With DFT (r2SCAN), we obtain for Ga2RuO5 (C2/c, no. 15) a heat of formation of -1.68 eV atom⁻¹.
Calculations on ScMn2Si (C2) with DFT (r2SCAN) yield a heat of formation of -0.40 eV atom⁻¹.
Calculations on BaV2Sb2 (Pmm2) with DFT (r2SCAN) yield a heat of formation of -0.51 eV atom⁻¹.
With r2SCAN+rVV10, we obtain for Ni3GaP3 (P6_3/mmc, no. 194) a heat of formation of -0.21 eV atom⁻¹.
With DFT (r2SCAN), we obtain for InVMoF6 (Ima2, no. 46) a heat of formation of -2.58 eV atom⁻¹.
With DFT (r2SCAN), we obtain for Ba3WInP4 (P6_322, no. 182) a heat of formation of -0.69 eV atom⁻¹.
With r2SCAN+rVV10, we obtain for Sc2Te2S (Fdd2) a heat of formation of -1.65 eV atom⁻¹.
Calculations on CuGaSi2N4 (I-4) with DFT (r2SCAN) yield a heat of formation of -0.82 eV atom⁻¹.
With r2SCAN+rVV10, we obtain for MnFeSe2I (I4_1/amd, no. 141) a heat of formation of -0.55 eV atom⁻¹.
With r2SCANh, we obtain for SrFe2ScAsO3 (I4mm) a heat of formation of -2.10 eV atom⁻¹.
Calculations on Tl2SiF6 (Fm-3m) with r2SCAN+rVV10 yield a heat of formation of -2.89 eV atom⁻¹.
With DFT (r2SCAN), we obtain for CaMgGe2 (I4/mmm) a heat of formation of -0.28 eV atom⁻¹.